Calculated properties

Compound	Case	Theory	Remark	Result
gaseous TaS2⁻	anion of: tantalum disulfide	ωB97M-V//ωB97X-D3(BJ)	spin-contaminated	ground state multiplicity M 1
interstitial H in amorphous In-Ga oxide (In:Ga = 1:5)	180-atom sample no. 8	r2SCAN + transition-state theory	a learned potential made the glass; the activation energy is too high, to judge by measurements	log10 of the effective defect diffusivity in cm²/s at 100 °C, Fermi level at the conduction band minimum, including trapping at charge -1 -18.6; log10 of the effective defect diffusivity in cm²/s at 200 °C, Fermi level at the conduction band minimum, including trapping at charge -1 -14.9; log10 of the effective defect diffusivity in cm²/s at 300 °C, Fermi level at the conduction band minimum, including trapping at charge -1 -12.4; log10 of the effective defect diffusivity in cm²/s at 400 °C, Fermi level at the conduction band minimum, including trapping at charge -1 -10.8
isolated Ne⁰–Rh⁰ atom pair	most stable electronic state found within the spin-unrestricted approach	scalar-relativistic r2SCAN	-	⟨S**2⟩ at r = 1.1 Å 0.76; ⟨S**2⟩ at r = 1.2 Å 0.76; ⟨S**2⟩ at r = 1.3 Å 0.76; ⟨S**2⟩ at r = 1.4 Å 0.75; ⟨S**2⟩ at r = 1.5 Å 0.75; ⟨S**2⟩ at r = 1.6 Å 0.85
gaseous RhFCl⁺	triplet, cation of: chlorofluororhodium	ωB97X-D3(BJ)	a ground state's spin is unsure	r(Rh-F) 1.773 Å; r(Rh-Cl) 2.105 Å; Cl–Rh–F valence angle 180 degrees
gas-phase reaction Sn(NEt2)4 + H2S → Sn(NEt2)3(SH) + HNEt2	-	transition-state theory on r2SCAN-D4//PBE0-D3(BJ)	not checked against measurements; the reactants first form a complex; the barrier from the reactants' complex may be much higher	log10(k′/s⁻¹), with k′ the pseudo-first-order rate constant at 100 Pa co-reactant and 200 °C 3.5; log10(k′/s⁻¹), with k′ the pseudo-first-order rate constant at 100 Pa co-reactant and 300 °C 3.2; log10(k′/s⁻¹), with k′ the pseudo-first-order rate constant at 100 Pa co-reactant and 400 °C 3.1
(101) face of alpha-cristobalite SiO<sub>2</sub> carrying 4.9 hydroxyls per square nanometre as single silanols	Hf atom (in H2HfI2N; bonded to N and 2 I, and to 2 O of the surface) of the adsorbed product of the step O-HfI3* + NH3 → O-HfI2(NH2)* + HI (earlier: HfI4 binds at O-H and loses I as HI), 0.61 nm⁻² coverage	r2SCAN on r2SCAN+rVV10 geometries	the product may have lower forms	net Bader charge of the hafnium atom in the ground state 2.35 e; final-state Bader charge of Hf, including the core-hole charge 2.29 e; adsorbate Bader electron gain in the core-hole state (overstates charge transfer) 0.27
Cu<sub>2</sub>O(100) with a bridging OH density of 5.6 nm⁻², as a model of the native oxide on Cu	reaction Mo(C6H6)2 → C12H11Mo* + H* (by C-H scission), 1.43 nm² supercell	rev-vdW-DF2//r2SCAN+rVV10	r2SCAN+rVV10 missed its lab check on barriers; a lower path may exist	surface reaction barrier starting from the adsorbed state 1.53 eV
amorphous InGaZnO_x (In/Ga/Zn molar ratio 2/1/1)	O atom (neighbours In at 2.09 Å (which has 5 O), In at 2.13 Å (4 O), In at 2.29 Å (6 O), In at 2.30 Å (6 O); 2.55 Å from the defect) at an O vacancy (charge +2; the missing O was bonded to 3 In; nearest metals In at 2.2 Å, In at 2.5 Å, Ga at 2.7 Å, Zn at 2.7 Å and Zn at 2.8 Å)	LAK ΔSCF on r2SCAN geometries	not checked against measurements; a learned potential made the glass; includes a lasting rearrangement of the glass; without the cell's charged background, about 0.2 eV higher per unit of positive charge	ΔE<sub>B</sub>(O 1s) with respect to the pristine-film O average 0.58 eV
HfO<sub>2</sub> (amorphous, 6.7 surface OH per nm²)	N atom (in C11H24HfN3; bonded to 2 C and Hf; one of 2 alike) of reacted HfCp(NMe2)3 (split into C9H17HfN2 (on O) and C2H7N (with H from the slab, with no bond to the surface)), 0.84 nm⁻² coverage	PBEsol ΔSCF on r2SCAN+rVV10 geometries	not checked against measurements; one small patch, and a learned potential made the glass; other products may be lower	nitrogen 1s binding energy relative to that of N bonded to 2 C and one Hf in cyclopentadienyl tris(dimethylamino)hafnium vapour -1.67 eV
gaseous WO2(OEt)2	name: diethoxodioxotungsten	B2GP-PLYP-D3(BJ)//ωB97X-D3(BJ)	not checked against measurements	adiabatic ionisation energy 9.94 eV; EA_ad 0.67 eV; anion vertical electron detachment energy (VEDE) 1.83 eV
Ni adatom on a free-standing InSe monolayer containing a single top-layer Se vacancy	-	rev-vdW-DF2 on r2SCAN+rVV10 geometries	the same calculation in r2SCAN+rVV10 missed its lab check	adsorption energy at the most stable site, relative to the isolated atom (positive = bound) 4.99 eV; ΔE<sub>TS</sub> for atom permeation, referenced to the gas-phase atom -2.99 eV
rutile TiO<sub>2</sub> with 2 Al_Ti and 1 V_O per 16-f.u. cell	lowest arrangement found, (110) film at -1% biaxial strain, space group Fmm2, the ideal rutile cell's axes a ≤ b	DFT-LDA	the same calculation in r2SCAN+rVV10 missed its lab check; the rutile cell can't hold a distortion that may lower it; functionals disagree on how polar it is; for one orientation of the dopants; the cell is polar, so this may be a frozen ferroelectric's response; r2SCAN+rVV10 missed a lab check of how strain shifts anatase's soft mode; undoped rutile TiO2 comes out much too soft	frequency of the soft mode polarized along a 72 1/cm; soft phonon frequency for polarization along b 72 1/cm; frequency of the c-polarised soft phonon 67 1/cm; fractional soft-mode contribution to ε<sub>ion</sub> along a 0.54; soft-mode fraction of the ionic dielectric constant along b 0.54; soft-mode share of the c-axis lattice permittivity 0.55